Formula  Symmetry  Case  experiment  Functional  Result
BaSrHfPbO6  Pmm2, #25  -  -  DFT (PBEsol)  enthalpy of formation -2.56 eV atom⁻¹
Ca3LaTa3O12  R3m, #160  -  -  HSE06@PBE  calculated electronic band gap 4.92 eV
WMo2N3  P-3m1, #164  -1.6% biaxial strain in the (0001) plane  -  DFT (PBEsol)  out-of-plane strain normal to (0001) 1.048 %
LiGe  Immm, #71  -  -  DFT (PBEsol)  DOS within ~0.2 eV of EF 0.179 states/eV per atom; average electron speed at the Fermi level 6.660 10⁵ m/s
LaFeNi8Ge4  Fmm2  -  -  DFT (PBE)  largest atomic spin magnetic moment 1.930 μB
CsCr3TaO9  Pmn21, #31  -  -  PBE+U  largest atomic spin magnetic moment 2.450 μB
AlInO3  R32, #155  -  -  SevenNet-0 (machine-learned potential)  enthalpy of formation -2.23 eV atom⁻¹
ZnIn2SnO6  P-6m2, #187  -  -  r2SCAN meta-GGA  cell length a 3.523 angstrom; cell length c 11.86 angstrom; theoretical density 6.637 g/cm³; nearest-neighbor distance averaged over all atoms 2.040 angstrom; shortest Zn–X distance (X in the first shell) 2.034 angstrom; longest Zn bond length in the first coordination shell 2.071 angstrom
HfTiC2  C2/m, #12  +2.4% biaxial strain in the (100) plane  -  r2SCAN meta-GGA  DOS within ~0.2 eV of EF 0.131 states/eV per atom; ⟨σ∥⟩ (tension positive) 12.23 GPa
Sc2InAlN4  Cm  -  -  DFT (PBE)  cell length a 10.49 angstrom; unit-cell edge length b 3.160 angstrom; cell length c 5.454 angstrom; theoretical density 5.357 g/cm³; nearest-neighbor distance averaged over all atoms 2.171 angstrom; angle β between the conventional lattice vectors a and c 99.49 °
FeTeSe  Pmn21, #31  -  -  DFT (PBEsol)  bulk modulus 122 GPa
HfZrCN  P4/mmm, #123  at 4.5 GPa  -  DFT (PBEsol)  relative volume variation -1.651 %
chromium diselenide  P-3m1, #164  +1.5% biaxial strain in the (0001) plane  -  r2SCAN meta-GGA  net magnetic moment μ 0.77 μ_B/atom
tellurium  P3121, #152  -  band gap 0.33 eV (298 K)  DFT (PBEsol)  calculated minimum direct energy gap 0.308 eV
Al2GaPAs2  Immm, #71  at 2 GPa  -  PW91  DOS within ~0.2 eV of EF 0.384 states/eV per atom
Pt3Ni3Ge2Si  Pm, #6  -3% biaxial strain in the (001) plane  -  DFT (PBEsol)  DOS within ~0.2 eV of EF 0.254 states/eV per atom; strain-induced change in total energy 17.75 meV atom⁻¹; ⟨σ∥⟩ (tension positive) -7.349 GPa